Si(110) whose top-layer Si atoms each carry one H, etch step (*Si)(*SiH)2SiI + I(g) → (*SiH)2SiI2 + *Si• (I• breaking the Si-Si back bond), 1.25 nm² surface cell / r2SCAN+rVV10 / Si-I separation at the saddle point (bond formed in the reaction) 2.90 Å / Si–Si distance at the saddle point, bond broken by the reaction 2.72 Å / minimum possible magnitude of the TS imaginary frequency 186 1/cm